| crystal | theory | Hirshfeld stockholder charge on the first product's nickel atom [e] | length of the newly formed Si–Cl bond in the second product [angstrom] | Mayer bond index for the Si-Cl bond formed in the second product | Hirshfeld partial charge q(Si) in the second product [e] |
|---|---|---|---|---|---|
| gas-phase abstraction from NiCl₂ by SiCl₃ to form NiCl and SiCl₄ | ωB97X-D3(BJ) | 0.33 | 2.02 | 1.25 | 0.34 |